First-principles data

r²SCAN predicts that a free-standing (010) nanofilm (thickness 2.25 nm) of TiSi₂ (titanium disilicide) in Cmcm (slab of 16 atomic planes cleaved to leave Si 1.99 Å above the underlying Ti plane on each face, conduction along [001] at 300 K) (remark: not checked against measurements) has a ballistic conductance per unit width for a Fermi level shift of -0.2 eV of 14.2 G₀/nm, a ballistic conductance per unit width for a Fermi level shift of -0.1 eV of 13.4 G₀/nm, a ballistic conductance per unit width for a Fermi level shift of +0.1 eV of 13.3 G₀/nm and a ballistic conductance per unit width for a Fermi level shift of +0.2 eV of 12.9 G₀/nm. PBEsol on rescaled r2SCAN geometries predicts that a free-standing (111) nanofilm (thickness 3.03 nm) of OsAl in Pm3̄m (conduction along [101̄] at 300 K, 35 layers of atoms, each face ending in aluminum) (remark: not checked against measurements) has a ballistic conductance per unit width G/W of 34.7 G₀/nm, an area-specific ballistic conductance G_bal/A of 0.888 ×10¹⁵ S/m², a ballistic conductance per area normalized to the bulk value of 0.648 and an electrical conductivity normalized to the bulk value for the same constant relaxation time of 0.398. r²SCAN predicts that a free-standing 0.65 nm thick (11-20) film of MoP in P-6m2 (4 atomic layers, with 5.6 F atoms/nm² adsorbed in an ordered layer on the top face, 300 K, current along [1-100]) (remark: not checked against measurements; very sensitive to the Fermi level) has a ballistic conductance per unit width for a Fermi level shift of -0.2 eV of 2.36 G₀/nm, a ballistic conductance per unit width for a Fermi level shift of -0.1 eV of 2.02 G₀/nm, a ballistic conductance per unit width for a Fermi level shift of +0.1 eV of 0.811 G₀/nm and a ballistic conductance per unit width for a Fermi level shift of +0.2 eV of 1.30 G₀/nm. r²SCAN predicts that a free-standing (111) nanofilm (thickness 0.69 nm) of AuAl₂ (purple gold) in Fm3̄m (slab of 6 atomic planes cleaved to leave Al 0.87 Å above the underlying Au plane on each face, conduction along [12̄1] at 300 K) (remark: not checked against measurements) has a ballistic conductance per unit width for a Fermi level shift of -0.2 eV of 6.86 G₀/nm, a ballistic conductance per unit width for a Fermi level shift of -0.1 eV of 6.20 G₀/nm, a ballistic conductance per unit width for a Fermi level shift of +0.1 eV of 7.75 G₀/nm and a ballistic conductance per unit width for a Fermi level shift of +0.2 eV of 6.85 G₀/nm. r²SCAN predicts that a free-standing (0001) nanofilm (thickness 5.1 nm) of Ti (titanium) in P6₃/mmc (22-layer slab at 300 K, current in the [112̄0] direction) (remark: not checked against measurements; magnetic here, unlike the bulk, perhaps spuriously; functionals differ widely on its moments) has a ballistic conductance per unit width G/W of 38.6 G₀/nm, an area-specific ballistic conductance G_bal/A of 0.587 ×10¹⁵ S/m², a ballistic conductance per area normalized to the bulk value of 0.958, an electrical conductivity normalized to the bulk value for the same constant relaxation time of 0.898 and a fraction of the ballistic conductance carried by the more conductive spin channel of 50 %. r2SCAN on rescaled PBEsol geometries predicts that a free-standing (0001) nanofilm (thickness 0.79 nm) of Co (cobalt) in P6₃/mmc (4 atomic planes, ordered array of 9.6 H adatoms per nm² on the upper surface, at 300 K, current flow in the [112̄0] direction) (remark: not checked against measurements) has a ballistic conductance per unit width G/W of 7.59 G₀/nm, an area-specific ballistic conductance G_bal/A of 0.736 ×10¹⁵ S/m², a ballistic conductance per area normalized to the bulk value of 0.693, an electrical conductivity normalized to the bulk value for the same constant relaxation time of 0.640 and a ratio of majority-spin to total ballistic conductance of 52 %. PBEsol on rescaled r2SCAN geometries gives a free-standing (010) nanofilm (thickness 0.92 nm) of Ni₂Si (dinickel silicide) in Pnma (5-layer slab at 300 K, current in the [001] direction) (remark: not checked against measurements) a ballistic conductance per unit width G/W of 7.04 G₀/nm, an area-specific ballistic conductance G_bal/A of 0.591 ×10¹⁵ S/m², a ballistic conductance per area normalized to the bulk value of 0.965 and an electrical conductivity normalized to the bulk value for the same constant relaxation time of 0.679. r²SCAN gives a free-standing (101̄1) nanofilm (thickness 0.78 nm) of TaSi₂ (tantalum disilicide) in P6₂22 (atomic layers: 20, termination: Si on both faces, as-cut spacing to next Si layer: 0.67 Å, temperature: 300 K, transport direction: [12̄10]) (remark: not checked against measurements) a ballistic conductance per unit width for a Fermi level shift of -0.2 eV of 2.57 G₀/nm, a ballistic conductance per unit width for a Fermi level shift of -0.1 eV of 2.50 G₀/nm, a ballistic conductance per unit width for a Fermi level shift of +0.1 eV of 1.51 G₀/nm and a ballistic conductance per unit width for a Fermi level shift of +0.2 eV of 1.96 G₀/nm. r²SCAN predicts that a free-standing (112) nanofilm (thickness 2.35 nm) of Al₃Hf in I4/mmm (D022 structure, 10 atomic planes, 300 K, transport direction [111̄]) (remark: not checked against measurements) has a ballistic conductance per unit width for a Fermi level shift of -0.2 eV of 10.9 G₀/nm, a ballistic conductance per unit width for a Fermi level shift of -0.1 eV of 10.7 G₀/nm, a ballistic conductance per unit width for a Fermi level shift of +0.1 eV of 10.0 G₀/nm and a ballistic conductance per unit width for a Fermi level shift of +0.2 eV of 9.39 G₀/nm. RPBE on rescaled r2SCAN geometries gives a free-standing 1.89 nm thick (001) film of Pt2Si in I4/mmm (13 atomic layers, both faces Si-terminated, 300 K, current along [010]) (remark: not checked against measurements) a ballistic conductance per unit width G/W of 10.3 G₀/nm, an area-specific ballistic conductance G_bal/A of 0.420 ×10¹⁵ S/m², a ballistic conductance per area normalized to the bulk value of 0.858 and an electrical conductivity normalized to the bulk value for the same constant relaxation time of 0.540. PBEsol + non-self-consistent spin-orbit coupling on rescaled r2SCAN geometries gives a free-standing (010) nanofilm (thickness 3.16 nm) of HfSi₂ (hafnium disilicide) in Cmcm (slab of 21 atomic planes cleaved to leave Si 2.10 Å above the underlying Hf plane on each face, conduction along [001] at 300 K) (remark: not checked against measurements) a ballistic conductance per unit width for a Fermi level shift of -0.2 eV of 17.4 G₀/nm, a ballistic conductance per unit width for a Fermi level shift of -0.1 eV of 16.2 G₀/nm, a ballistic conductance per unit width for a Fermi level shift of +0.1 eV of 15.9 G₀/nm and a ballistic conductance per unit width for a Fermi level shift of +0.2 eV of 17.0 G₀/nm. r²SCAN gives a free-standing (110) nanofilm (thickness 1.11 nm) of TaC (tantalum monocarbide) in Fm3̄m (7-layer slab at 300 K, current in the [11̄0] direction) (remark: not checked against measurements) a ballistic conductance per unit width for a Fermi level shift of -0.2 eV of 8.40 G₀/nm, a ballistic conductance per unit width for a Fermi level shift of -0.1 eV of 8.45 G₀/nm, a ballistic conductance per unit width for a Fermi level shift of +0.1 eV of 8.94 G₀/nm and a ballistic conductance per unit width for a Fermi level shift of +0.2 eV of 8.76 G₀/nm. r²SCAN predicts that a free-standing (0001) nanofilm (thickness 0.65 nm) of Os (osmium) in P6₃/mmc (3 atomic planes, ordered array of 7.7 N adatoms per nm² on the upper surface, at 300 K, current flow in the [112̄0] direction) (remark: not checked against measurements) has a ballistic conductance per unit width G/W of 9.35 G₀/nm, an area-specific ballistic conductance G_bal/A of 1.12 ×10¹⁵ S/m², a ballistic conductance per area normalized to the bulk value of 0.952, an electrical conductivity normalized to the bulk value for the same constant relaxation time of 0.548 and a ballistic conductance ratio G/G_clean (same crystallographic direction) of 0.757. PBEsol + non-self-consistent spin-orbit coupling on rescaled r2SCAN geometries gives a free-standing 1.1 nm thick (001) film of ZrSi2 in Cmcm (6 atomic layers, 300 K, current along [100]) (remark: not checked against measurements) a ballistic conductance per unit width for a Fermi level shift of -0.2 eV of 6.05 G₀/nm, a ballistic conductance per unit width for a Fermi level shift of -0.1 eV of 5.77 G₀/nm, a ballistic conductance per unit width for a Fermi level shift of +0.1 eV of 5.14 G₀/nm and a ballistic conductance per unit width for a Fermi level shift of +0.2 eV of 4.24 G₀/nm. PBEsol on rescaled r2SCAN geometries gives a free-standing 0.57 nm thick (001) film of TaP in I41md (4 atomic layers, unlike faces with the top one Ta-terminated, with 9 H atoms/nm² adsorbed in an ordered layer on the top face, 300 K, current along the less conductive in-plane <100> axis) (remark: not checked against measurements; the relaxation wasn't fully converged; functionals differ widely on its moments) a ballistic conductance per unit width G/W of 3.23 G₀/nm, an area-specific ballistic conductance G_bal/A of 0.442 ×10¹⁵ S/m², a ballistic conductance per area normalized to the bulk value of 8.68, an electrical conductivity normalized to the bulk value for the same constant relaxation time of 4.04 and a ballistic conductance ratio G/G_clean (same crystallographic direction) of 0.662. r²SCAN gives a free-standing (101) nanofilm (thickness 0.75 nm) of CuAl₂ (copper dialuminide) in I4/mcm (conduction along [010] at 300 K, slab of 12 atomic layers cleaved to leave Al 0.34 Å above the underlying Cu plane on each face, ordered array of 4.3 N adatoms per nm² on the upper face) (remark: not checked against measurements; partly reconstructed from the ideal cut) a ballistic conductance per unit width G/W of 4.18 G₀/nm, an area-specific ballistic conductance G_bal/A of 0.433 ×10¹⁵ S/m², a ballistic conductance per area normalized to the bulk value of 0.466, an electrical conductivity normalized to the bulk value for the same constant relaxation time of 0.295 and a ballistic conductance ratio G/G_clean (same crystallographic direction) of 0.644.